{"compound": "amorphous form of InGaZnO4", "system": "Ga atom (bonded to 4 O; 2.47 Å from the defect) at an O vacancy holding two H (charge +2; as one H on metal and a hydroxyl; the missing O was bonded to 1 In, 1 Ga and 1 Zn; nearest metals Zn at 1.9 Å, Ga at 2.0 Å, In at 2.5 Å, Ga at 2.7 Å and Ga at 3.1 Å)", "method": "LAK on r2SCAN geometries", "remark": "such values missed their lab check; a learned potential made the glass", "⁷¹Ga NMR quadrupolar coupling parameter C_Q [MHz]": -12.3}